DFT results

LDA predicts that V2SSe3 (P3m1) (-2% biaxial strain in the (0001) plane) has a density of states N(E) averaged over approximately E_F ± 0.2 eV of 0.910 states/eV per atom, a DOS spin polarization near E_F of -4.35 % and a largest atomic spin magnetic moment of 0.377 Bohr magnetons. PW91 gives Sn2CSi2 (R3m) a density of states N(E) averaged over approximately E_F ± 0.2 eV of 0.193 states/eV per atom. LDA predicts that Ni2GeSi (P21/m) (+2.4% biaxial strain in the (001) plane, other dimensions held) has a density of states N(E) averaged over approximately E_F ± 0.2 eV of 0.279 states/eV per atom. LDA gives Sr2HfFeO6 (Fm-3m) a density of states N(E) averaged over approximately E_F ± 0.2 eV of 0.374 states/eV per atom, a DOS spin polarization near E_F of -99.99 % and a largest atomic spin magnetic moment of 1.721 Bohr magnetons. optB88-vdW predicts that Mn3Ir (P63/mmc) has a density of states N(E) averaged over approximately E_F ± 0.2 eV of 1.097 states/eV per atom. WC predicts that ordered W0.875Mo0.125 (C2/m) has a density of states N(E) averaged over approximately E_F ± 0.2 eV of 0.488 states/eV per atom. PBEsol gives ordered Sn0.5Ge2.5V2 (Imm2) a density of states N(E) averaged over approximately E_F ± 0.2 eV of 0.765 states/eV per atom. PBEsol gives Pt2GeSi (P4/mmm) a density of states N(E) averaged over approximately E_F ± 0.2 eV of 0.496 states/eV per atom and a Fermi-surface average of v_F of 6.510 10⁵ m/s. PBE predicts that PdHg7 (Pmm2) (on the lattice of PdAg7) has a density of states N(E) averaged over approximately E_F ± 0.2 eV of 0.259 states/eV per atom. SCAN predicts that CrWN2 (P-6m2) (remark: not the ground state) has a density of states N(E) averaged over approximately E_F ± 0.2 eV of 0.619 states/eV per atom, a Fermi-surface average of v_F of 2.415 10⁵ m/s, a DOS spin polarization near E_F of 74.96 % and a largest atomic spin magnetic moment of 1.831 Bohr magnetons. LDA (VWN) gives Sn (Fm-3m) a density of states N(E) averaged over approximately E_F ± 0.2 eV of 0.530 states/eV per atom and a Fermi-surface average of v_F of 14.92 10⁵ m/s. PBEsol predicts that a 2D form of TaWTe4 (+1% biaxial strain in its plane) has a density of states N(E) averaged over approximately E_F ± 0.2 eV of 0.663 states/eV per atom, an energy relative to the unstrained structure of 1.972 meV/atom and a mean in-plane 2D stress (positive = tensile) of 0.829 N/m. r2SCAN gives HfTi3Si4 (Pmmm) a density of states N(E) averaged over approximately E_F ± 0.2 eV of 0.518 states/eV per atom. r2SCAN+rVV10 predicts that CoAgGe2 (Pmn2_1) has a density of states N(E) averaged over approximately E_F ± 0.2 eV of 0.372 states/eV per atom. PBE predicts that Ga2NP (R3m) (-0.8% uniaxial strain along [0001]) has a density of states N(E) averaged over approximately E_F ± 0.2 eV of 0.066 states/eV per atom. PBE gives tetragonal SnP (-3% biaxial strain in the (001) plane) a density of states N(E) averaged over approximately E_F ± 0.2 eV of 0.239 states/eV per atom, a Fermi-surface average of v_F of 13.53 10⁵ m/s, an energy relative to the unstrained structure of 25.94 meV/atom and a mean in-plane stress σ_∥ (positive = tensile) of -6.461 GPa. optB88-vdW gives TiMoAl4 (Amm2) (-2% biaxial strain in the (010) plane) a density of states N(E) averaged over approximately E_F ± 0.2 eV of 0.658 states/eV per atom. RPBE predicts that Ni3Cu3Sn2 (Pmm2) has a density of states N(E) averaged over approximately E_F ± 0.2 eV of 0.558 states/eV per atom. r2SCAN predicts that a sheet of HfMoS4 has a density of states N(E) averaged over approximately E_F ± 0.2 eV of 0.383 states/eV per atom and a DOS spin polarization near E_F of 68.43 %. PBE gives Rh2CdGe3 (Fmm2) a density of states N(E) averaged over approximately E_F ± 0.2 eV of 0.459 states/eV per atom. PBE+rVV10L gives GaInNAs (R3m) (at 2 GPa) a density of states N(E) averaged over approximately E_F ± 0.2 eV of 0.242 states/eV per atom. PBEsol predicts that TaSiAs (P4/nmm) (+1% biaxial strain in the (001) plane, other dimensions held) has a density of states N(E) averaged over approximately E_F ± 0.2 eV of 0.267 states/eV per atom, an energy relative to the unstrained structure of 3.862 meV/atom and a mean in-plane stress σ_∥ (positive = tensile) of 3.920 GPa. LDA predicts that MnTe (Fm-3m) (at 3 GPa) has a density of states N(E) averaged over approximately E_F ± 0.2 eV of 0.888 states/eV per atom, a Fermi-surface average of v_F of 5.002 10⁵ m/s, a DOS spin polarization near E_F of -46.91 %, a largest atomic spin magnetic moment of 3.558 Bohr magnetons and an enthalpy difference with respect to the zincblende (ZB) structure of -277.3 meV/atom. In the lab, MnTe (NiAs type, P63/mmc) at ambient pressure shows an ordered moment of 5 μB (for Mn). PBE predicts that Au3Al (Pm-3m) has a density of states N(E) averaged over approximately E_F ± 0.2 eV of 0.330 states/eV per atom, a Fermi-surface average of v_F of 10.80 10⁵ m/s, an arithmetic mean of the Voigt and Reuss shear moduli of 23.57 GPa, a VRH-averaged elastic modulus E of 66.90 GPa, an elastic constant C11 of 154.9 GPa and an elastic constant C12 of 129.3 GPa. PBE+D3 predicts that SrAg2Si2 (I4/mmm) has a density of states N(E) averaged over approximately E_F ± 0.2 eV of 0.285 states/eV per atom. PBE+D3(BJ) gives Mo2ReS6 (P3m1) (-3% biaxial strain in the (0001) plane) a density of states N(E) averaged over approximately E_F ± 0.2 eV of 0.298 states/eV per atom, a largest atomic spin magnetic moment of 0.001 Bohr magnetons, an energy relative to the unstrained structure of 17.04 meV/atom and a mean in-plane stress σ_∥ (positive = tensile) of -5.881 GPa. LDA gives B1 CrN (remark: not the ground state) a density of states N(E) averaged over approximately E_F ± 0.2 eV of 0.844 states/eV per atom, a Fermi-surface average of v_F of 3.443 10⁵ m/s, a DOS spin polarization near E_F of 16.11 %, an arithmetic mean of the Voigt and Reuss shear moduli of 122.0 GPa, a VRH-averaged elastic modulus E of 327.5 GPa and an elastic constant C12 of 195.2 GPa. Experiment gives CrN (Fm-3m) a Young's modulus of 400 GPa (298 K). LDA (VWN) predicts that MgCd2ZnSe4 (Pmmm) (at 3 GPa) (remark: doubtful) has a density of states N(E) averaged over approximately E_F ± 0.2 eV of 0.146 states/eV per atom. r2SCAN gives HfWTi2Si4 (Pm) (+3% biaxial strain in the (010) plane, other dimensions held) a density of states N(E) averaged over approximately E_F ± 0.2 eV of 0.505 states/eV per atom and a mean in-plane stress σ_∥ (positive = tensile) of 10.45 GPa. PBE predicts that Ag2PdSn (Pm) (-0.8% uniaxial strain along [100]) has a density of states N(E) averaged over approximately E_F ± 0.2 eV of 0.382 states/eV per atom, an energy relative to the unstrained structure of 0.231 meV/atom and an applied uniaxial stress (σ > 0 for tension) of -0.451 GPa. rev-vdW-DF2 gives ScTaSe2Te2 (P3m1) (remark: doubtful: the k-mesh, or the interpolation on it, may be too coarse) a density of states N(E) averaged over approximately E_F ± 0.2 eV of 0.650 states/eV per atom. PBEsol predicts that CaSnGe2 (P4/mmm) has a density of states N(E) averaged over approximately E_F ± 0.2 eV of 0.422 states/eV per atom.